| compound | symmetry | case | theory | remark | result |
|---|---|---|---|---|---|
| Mg5Zn3S8 | R3m | at 2.5 GPa | GGA-PBE | - | cell volume per atom 17 Å³/atom |
| AuCuSn2 | Imm2, #44 | -0.5% axial strain in the [010] direction | GGA-PBEsol | - | cell length a 4.279 Å; b 10.44 Å; c 7.309 Å; mass per unit volume 10.13 g/cm3; average nearest-neighbor distance ⟨dNN⟩ 2.634 Å; shortest Cu–neighbor distance in the first coordination shell 2.458 Å |
| Ag2MnGeSe4 | I-42m | - | DFT-LDA | not the ground state | maximum local spin moment 3.990 μB |
| Hf2TiVN4 | Cmmm, #65 | (001)-plane biaxial strain: +2% | SCAN | doubtful | magnetization M 0.2 Bohr magnetons per atom |